| formula | case | theory | remark | surface-normal component of the infrared intensity per cell [km/mol] |
|---|---|---|---|---|
| H-passivated Si(111) surface with one H bonded to each top-layer Si | band of the symmetric C-H stretch of CH3 bonded to N (3 modes per cell) at the reacting site after the step Si-H* + Hf(NEtMe)4 → Si-Hf(NEtMe)3* + HNEtMe, cell area 1.2 nm² | r2SCAN+rVV10 | not checked against measurements; this method's intensities are noisy on Si and Ge, and weak ones by twofold or more; the product may have lower forms | 3.8 |